Simulation summary

monoclinic C₇H₁₀N₂O₅ (P2₁) by r²SCAN+rVV10 shifted to the HSE06 gap => zero-frequency electronic refractive index 1.68, optical permittivity ε_opt 2.82, real part of the complex refractive index at 589 nm 1.70, static electronic birefringence 0.192, optical anisotropy Δn (589 nm) 0.208, Abbe number V_d 45